Simulation summary

## NiMgB4 (Cmmm)
DFT-r2SCAN results
colour CIELAB (L*): 70
colour CIELAB (a*): -1
colour CIELAB (b*): 1
colour CIELAB (C*): 2

## AuBa4Se3 (Pm-3m)
r2SCAN+rVV10 results
colour CIELAB (L*): 50
colour CIELAB (a*): 0.00
colour CIELAB (b*): -9
colour CIELAB (C*): 9